First-principles data

crystal & case & theory & remark & shortest interfacial O-Ti bond, adsorbate O to substrate Ti [Å] & largest C-O bond length change, adsorbed minus free molecule [Å] & largest C-H bond length change, adsorbed minus free molecule [Å] & largest O-H bond length change, adsorbed minus free molecule [Å] \\
\hline
MeOH adsorbed on bare anatase TiO2(001) & undissociated, 0.78 molecules/nm² & r2SCAN+rVV10 & the real surface's reconstruction is left out; the surface is metastable, as it has a lower form; at best metastable, as a reacted form is lower in r2SCAN+rVV10 & 2.14 & 0.025 & -0.006 & 0.005 \\